DFT results

MoI2* → MoI* + I* on Mo(110) already carrying 10.7 × 10¹⁴ N adatoms/cm², surface cell area 1.12 nm² by harmonic transition-state theory on r²SCAN+rVV10//rev-vdW-DF2 (remark: the same calculation in rev-vdW-DF2 missed its lab check on clean surfaces' barriers; the surface itself rearranges; the layer has a lower arrangement that the search missed; the barrier may be too high, as the path starts above the reactants' lowest state; the layer rearranges into a higher form than its reference, and a lower one may exist) → log10 kf(200 °C) in s⁻¹ -2.7, log10 kf(300 °C) in s⁻¹ -0.1, log10 kf(400 °C) in s⁻¹ 1.8
elementary step chain-C6* → CCCC* + C2* over Ru(0001), chain-C6: a chain of bare carbon atoms by harmonic transition-state theory on rev-vdW-DF2 (remark: this method missed its lab check on barriers) → log10 kf(200 °C) in s⁻¹ -1.2, log10 kf(300 °C) in s⁻¹ 1.1, log10 kf(400 °C) in s⁻¹ 2.8, 300 °C reverse rate constant per site at unit coverages, log10(k/s⁻¹) 1.5